With r²SCAN, we obtain for SrCoNi3O8 [R-3m] a magnetic moment of 0.08 μB per atom.
Calculations on Ta$_2$NbC$_3$ [Cmmm] with r²SCAN yield a crystallographic density D$_x$ of 12.15 g/cm^3, a ⟨d$_{NN}$⟩ of 2.227 Å, a unit-cell parameter a of 4.466 Å, a b lattice parameter of 13.45 Å and a lattice parameter c of 4.466 Å.
Calculations on Hg$_4$CdSe$_2$Te$_3$ [R3m] (lattice parameters set to Hg$_4$ZnSe$_2$Te$_3$ values) with r²SCAN yield a ⟨d$_{NN}$⟩ of 2.726 Å and an average Cd-site bond length (4 nearest neighbors) of 2.715 Å.
With MACE-MPA-0 (machine-learned potential), we obtain for La2Cd2Ge [Cmcm] (+0.75% uniaxial strain along [100]) a V/N of 28.6 A^3/atom.